DFT results

| Compound | Symmetry | Case | measured | Theory | Remark | Result |
|---|---|---|---|---|---|---|
| lanthanum yttrium arsenide LaY5As6 | C2/m | +2% biaxial strain in the (010) plane, other dimensions held | - | DFT (PBEsol) | - | N(E) within ~0.4 eV of E_F 0.136 states/eV per atom; strain energy E_s 10.92 meV/atom; ⟨σ_∥⟩ (tension positive) 3.478 GPa |
| Li-Ni compound LiNi2 | Pnma | on the lattice of MgNi2 | - | DFT (PBEsol) | - | N(E) within ~0.4 eV of E_F 1.293 states/eV per atom; spin polarisation of the electronic states near the Fermi level -53.19 %; G_Hill 28.28 GPa; Hill-averaged Young's modulus 71.81 GPa; largest atomic spin magnetic moment 0.523 μB; isotropic Poisson ratio (VRH) 0.270 |
| zirconium molybdenum tin sulfide ZrMo2SnS8 | P2/m | at 4 GPa | - | vdW-DF-cx | - | N(E) within ~0.4 eV of E_F 0.339 states/eV per atom |
| CoAgCu6 | Pmm2 | - | - | DFT (PBEsol) | - | N(E) within ~0.4 eV of E_F 0.569 states/eV per atom; largest atomic spin magnetic moment 1.455 μB |
| Mn-Ag compound MnAg3 | P4/mmm | +2.4% shear strain between [110] and [001] | - | DFT (PBEsol) | - | N(E) within ~0.4 eV of E_F 0.586 states/eV per atom; largest atomic spin magnetic moment 4.020 μB; strain energy E_s 1.786 meV/atom; shear stress component 1.432 GPa |
| niobium tungsten molybdenum telluride NbW2MoTe8 | P3m1 | - | - | rVV10 | - | N(E) within ~0.4 eV of E_F 0.347 states/eV per atom; G_Hill 24.97 GPa; Hill-averaged Young's modulus 61.85 GPa; single-crystal elastic constant C11 107.2 GPa; single-crystal elastic constant C12 30.84 GPa; single-crystal elastic constant C13 15.39 GPa |
| chromium tungsten boride CrWB4 | P6/mmm | - | - | HSEsol | - | N(E) within ~0.4 eV of E_F 0.243 states/eV per atom; spin polarisation of the electronic states near the Fermi level 11.63 %; largest atomic spin magnetic moment 2.494 μB |
| InAl2N2As | P3m1 | on the lattice of GaAl2N2As | - | DFT (PBEsol) | - | N(E) within ~0.4 eV of E_F 0.253 states/eV per atom |
| gamma-Ti3O5 | - | -3.6% uniaxial strain along [100], other dimensions held | - | DFT (r2SCAN) | - | N(E) within ~0.4 eV of E_F 0.593 states/eV per atom; strain energy E_s 12.36 meV/atom; uniaxial tensile stress (negative in compression) -9.970 GPa |
| Ge10SiC | Cm | at 2 GPa | - | hybrid DFT (HSE06) | - | N(E) within ~0.4 eV of E_F 0.051 states/eV per atom |
| magnesium rhodium aluminum silicide Mg4Rh8Al3Si | Pm-3m | - | - | hybrid DFT (HSE06) | doubtful | N(E) within ~0.4 eV of E_F 0.211 states/eV per atom |
| Hf4TeS | P-6m2 | P-6m2 order with 0% unlike pairs | - | r2SCAN-L | - | N(E) within ~0.4 eV of E_F 0.413 states/eV per atom |
| GaMo4Te4Se4 | F-43m | -0.75% biaxial strain in the (001) plane | - | DFT (PBEsol) | - | N(E) within ~0.4 eV of E_F 0.605 states/eV per atom; strain energy E_s 0.855 meV/atom; ⟨σ_∥⟩ (tension positive) -0.837 GPa |
| indium mercury telluride In4HgTe3 | P2/c | - | - | DFT (PBEsol) | - | N(E) within ~0.4 eV of E_F 0.360 states/eV per atom |
| Ta-Nb-Mo compound TaNb2Mo3 | P4/mmm | - | - | DFT (PBEsol) | - | N(E) within ~0.4 eV of E_F 0.690 states/eV per atom |
| uranium rhodium silicide URh2Si2 | I4/mmm | +3.6% biaxial strain in the (110) plane, other dimensions held | unstrained URh2Si2 (ThCr2Si2 type, I4/mmm): ordered moment 2 μB (for U) | DFT (PBEsol) | - | N(E) within ~0.4 eV of E_F 1.586 states/eV per atom; largest atomic spin magnetic moment 1.900 μB; strain energy E_s 54.57 meV/atom; ⟨σ_∥⟩ (tension positive) 13.69 GPa |
| SiTe2 | Pa-3 | +0.8% uniaxial strain along [111] | - | DFT (r2SCAN) | - | N(E) within ~0.4 eV of E_F 0.558 states/eV per atom; strain energy E_s 0.355 meV/atom; uniaxial tensile stress (negative in compression) 0.501 GPa |
| TaTi4S7Se3 | P3m1 | on the lattice of TaSn4S7Se3 | - | MS0 | - | N(E) within ~0.4 eV of E_F 0.446 states/eV per atom |
| Ni5Si | Cmmm | no spin | - | TASK | - | N(E) within ~0.4 eV of E_F 1.128 states/eV per atom |
| In4B2P5Sb | P3m1 | - | - | hybrid DFT (HSE06) | doubtful | N(E) within ~0.4 eV of E_F 0.083 states/eV per atom |
| Ta-Nb-Ru compound TaNbRu4 | P-3m1 | on the lattice of TaNbCo4 | - | r2SCAN+rVV10 | - | N(E) within ~0.4 eV of E_F 0.766 states/eV per atom |
| As4Al2NSb5 | Pm | - | - | DFT (r2SCAN) | - | N(E) within ~0.4 eV of E_F 0.242 states/eV per atom |
| BiSb3Se3 | R-3m | - | - | rVV10 | - | N(E) within ~0.4 eV of E_F 0.121 states/eV per atom |
| Y-Ni-Sn compound Y3Ni4Sn4 | Immm | - | - | DFT (r2SCAN) | - | N(E) within ~0.4 eV of E_F 0.627 states/eV per atom |
| W4SiC | P4/mcc | - | - | DFT (r2SCAN) | - | N(E) within ~0.4 eV of E_F 0.502 states/eV per atom |
| Nb-W-Mn compound NbWMn2 | Fm-3m | - | - | DFT-LDA | - | N(E) within ~0.4 eV of E_F 1.370 states/eV per atom |
| Sr3Ta2O3S4 | P63 | - | - | hybrid DFT (HSE06) | - | N(E) within ~0.4 eV of E_F 0.222 states/eV per atom |
| U4Te3O4 | I4/mmm | +1.5% uniaxial strain along [001] | - | DFT (r2SCAN) | doubtful | N(E) within ~0.4 eV of E_F 0.860 states/eV per atom; spin polarisation of the electronic states near the Fermi level 98.93 % |
| IrAlO4 | I41md | at 5 GPa | - | DFT (PBEsol) | - | N(E) within ~0.4 eV of E_F 0.321 states/eV per atom |
| Au-Zn-Al compound Au8Zn2Al | C2/m | - | - | hybrid DFT (HSE06) | - | N(E) within ~0.4 eV of E_F 0.236 states/eV per atom |
| Sn4Zn2Se5Te | P3m1 | on the lattice of Hg4Zn2Se5Te | - | DFT (r2SCAN) | - | N(E) within ~0.4 eV of E_F 0.220 states/eV per atom |
| magnesium molybdenum nitride Mg3MoN3 | Cmcm | - | - | DFT (PBEsol) | - | N(E) within ~0.4 eV of E_F 0.130 states/eV per atom |